DFT results

r²SCAN+rVV10 run on CsCl-type LaTl in Pm-3m, (110) surface finished: work function Φ = 3.14 eV
r²SCAN run on BiSb3O6 in P-1 finished: incompressibility = 27 GPa
r²SCAN run on TaW7(100) slab in P4/mmm finished: E_surf = 3.47 J/m^2
r²SCAN run on Nd2Ir2O7 in Fd-3m finished: incompressibility = 209 GPa
r²SCAN+rVV10 run on ordered Ba0.5Sr0.5SiN2 in Pbca finished: ΔHf = -1.38 eV atom⁻¹
HSE06 run on Ba11PbBi8W4O36 in P1 finished: computed smallest direct band-gap energy Eg,dir = 3.02 eV
PBEsol run on BaSc6In7Te14 in R-3, compare: mixture finished: volume V from the PBE functional revised for solids (PBEsol) = 30.08 Å3/atom, PBEsol formation energy = -0.841 eV atom⁻¹
r²SCAN+rVV10 run on BaIn2Se4 in Pnma finished: rigidity modulus = 25 GPa, Young modulus = 67 GPa